Simulation summary

## ScFrPo2 (No. 194)
r2SCAN+rVV10 results
electron effective mass: 0.62 m₀

## NaEu2AlP3 (C2/m)
r2SCAN meta-GGA results
mean Bader effective charge Q_B of Na: 0.81 e
mean Bader effective charge Q_B of Eu: 1.38 e
mean Bader effective charge Q_B of Al: 2.12 e
mean Bader effective charge Q_B of P: -1.90 e